## Y2CrO5 (Pnma), double counting: fixed, kelvin: 600
PBEsol+DMFT at 600 K with a fixed double counting, paramagnetic results
maximum persistent local magnetic moment along one axis in the paramagnetic state (DMFT): 2.0 μB
maximum instantaneous local moment along a single axis (DMFT): 2.34 μB

## K2AgCuF6 (Fm-3m, #225), double counting: following, kelvin: 600
PBEsol+DMFT at 600 K, paramagnetic results
maximum persistent local magnetic moment along one axis in the paramagnetic state (DMFT): 0.9 μB
maximum instantaneous local moment along a single axis (DMFT): 0.97 μB

## Na2CoTeO6 (R3), double counting: following, kelvin: 600
PBEsol+DMFT at 600 K, paramagnetic results
maximum persistent local magnetic moment along one axis in the paramagnetic state (DMFT): 1.0 μB
maximum instantaneous local moment along a single axis (DMFT): 1.55 μB

## infinite-layer SrCuO2, u: 12.0, double counting: following, kelvin: 600
PBEsol+DMFT at 600 K with U = 12 eV, paramagnetic results
maximum persistent local magnetic moment along one axis in the paramagnetic state (DMFT): 0.8 μB
maximum instantaneous local moment along a single axis (DMFT): 0.94 μB

## CoAl2O4 spinel, double counting: fixed, kelvin: 600
PBEsol+DMFT at 600 K with a fixed double counting, paramagnetic results
maximum persistent local magnetic moment along one axis in the paramagnetic state (DMFT): 2.8 μB
maximum instantaneous local moment along a single axis (DMFT): 2.84 μB

## Fe2O(PO4) (C2/c, #15), double counting: fixed, kelvin: 600
PBEsol+DMFT at 600 K with a fixed double counting, paramagnetic results
maximum persistent local magnetic moment along one axis in the paramagnetic state (DMFT): 4.1 μB
maximum instantaneous local moment along a single axis (DMFT): 4.13 μB

## CaFe3O5 (Cmcm), double counting: fixed, kelvin: 600
PBEsol+DMFT at 600 K with a fixed double counting, paramagnetic results
maximum persistent local magnetic moment along one axis in the paramagnetic state (DMFT): 4.1 μB
maximum instantaneous local moment along a single axis (DMFT): 4.18 μB

## KMgCr2F9 (P3m1), double counting: following, kelvin: 600
PBEsol+DMFT at 600 K, paramagnetic results
maximum persistent local magnetic moment along one axis in the paramagnetic state (DMFT): 2.9 μB
maximum instantaneous local moment along a single axis (DMFT): 3.02 μB

## double perovskite Ca2CrSbO6, double counting: following, kelvin: 600
PBEsol+DMFT at 600 K, paramagnetic results
maximum persistent local magnetic moment along one axis in the paramagnetic state (DMFT): 2.9 μB
maximum instantaneous local moment along a single axis (DMFT): 3.07 μB

## Cs2NaCrCl6 (Fm-3m, #225), double counting: following, kelvin: 600
PBEsol+DMFT at 600 K, paramagnetic results
maximum persistent local magnetic moment along one axis in the paramagnetic state (DMFT): 3.0 μB

## K5Ag3F12 (R-3, #148), double counting: following, kelvin: 600
PBEsol+DMFT at 600 K, paramagnetic results
maximum persistent local magnetic moment along one axis in the paramagnetic state (DMFT): 1.8 μB
maximum instantaneous local moment along a single axis (DMFT): 1.88 μB

## BaLa2Cr2TiO9 (P-3m1), double counting: following, kelvin: 600
PBEsol+DMFT at 600 K, paramagnetic results
maximum persistent local magnetic moment along one axis in the paramagnetic state (DMFT): 2.9 μB
maximum instantaneous local moment along a single axis (DMFT): 3.01 μB

## CaCo2SbO6 (R3, #146), double counting: following, kelvin: 600
PBEsol+DMFT at 600 K with no U on the anions, paramagnetic results
maximum persistent local magnetic moment along one axis in the paramagnetic state (DMFT): 4.8 μB
maximum instantaneous local moment along a single axis (DMFT): 4.83 μB

## MgCoCl4 (P2/m), double counting: following, kelvin: 600
PBEsol+DMFT at 600 K, paramagnetic results
maximum persistent local magnetic moment along one axis in the paramagnetic state (DMFT): 2.9 μB
maximum instantaneous local moment along a single axis (DMFT): 2.91 μB

## Ba2NiOsO6 (Fm-3m, #225), double counting: following, kelvin: 600
PBEsol+DMFT at 600 K, paramagnetic results
maximum persistent local magnetic moment along one axis in the paramagnetic state (DMFT): 1.9 μB
maximum instantaneous local moment along a single axis (DMFT): 1.91 μB

## melanothallite (Cu2OCl2), double counting: following, kelvin: 600
PBEsol+DMFT at 600 K, paramagnetic results
maximum persistent local magnetic moment along one axis in the paramagnetic state (DMFT): 0.8 μB
maximum instantaneous local moment along a single axis (DMFT): 0.91 μB

## Li6NiCl8 (Fm-3m), double counting: fixed, kelvin: 600
PBEsol+DMFT at 600 K with a fixed double counting, paramagnetic results
maximum persistent local magnetic moment along one axis in the paramagnetic state (DMFT): 1.7 μB
maximum instantaneous local moment along a single axis (DMFT): 1.73 μB

## Cs2VCl6 (I4/mmm), double counting: following, kelvin: 600
PBEsol+DMFT at 600 K, paramagnetic results
maximum persistent local magnetic moment along one axis in the paramagnetic state (DMFT): 1.1 μB